Task: estimate the HSE06+D3(BJ) result for Ti$_4$Te$_5$S$_3$ (Cm, #8).
Answer: theoretical band-gap energy 0.00 eV

Task: estimate the HSE12 result for post-perovskite PtCaO$_3$ ([100], [010] shear strain component = +1.5%).
Answer: theoretical band-gap energy 3.56 eV